At the PBE0-D3(BJ)//ωB97X-D3(BJ) level, the formation of the TeO2⁺/OH⁻ ion pair in electron collisions with free TeO2(OH) molecules (remark: not checked against measurements) shows a thermochemical threshold at 0 K of 10.74 eV.
At the DFT (PBEsol) level, the band of the bend of OH bonded to Hf (mixed with the torsion of OH bonded to Si; one mode per cell) at the reacting site after the step O-HfCl3* + H2O → O-HfCl2(OH)* + HCl (earlier: HfCl4 binds at O-H and loses Cl as HCl) on SiO2(101) (α-cristobalite, 4.9 single silanols/nm²) (1.6 nm² supercell) (remark: such values missed their lab check in r2SCAN+rVV10; the product may have lower forms) shows a wave number (harmonic) of 633 1/cm.
At the HSE06-D3//r2SCAN+rVV10 level, InCp adsorbed on amorphous InGaZnO4 with 6.9 OH per nm² (coverage 0.86 per nm², intact) (remark: not checked against measurements; partly dissociated, with a bond stretched by over 18%; one small patch, and a learned potential made the glass; the surface is metastable, as it has a lower form) shows an adsorbate binding energy Eb (more negative = stronger binding) of -0.92 eV.
According to harmonic transition-state theory on rev-vdW-DF2, the reaction SiH2CH3* → CH3* + SiH2* on Ni(111) (remark: this method missed its lab check on barriers) has a log10 k_fwd (s⁻¹) at 200 °C of 1.7, a log10 k_fwd (s⁻¹) at 300 °C of 3.5, a log10 k_fwd (s⁻¹) at 400 °C of 4.8 and a log10 of the backward rate constant in site⁻¹ s⁻¹ at 300 °C and unit coverages of 7.5.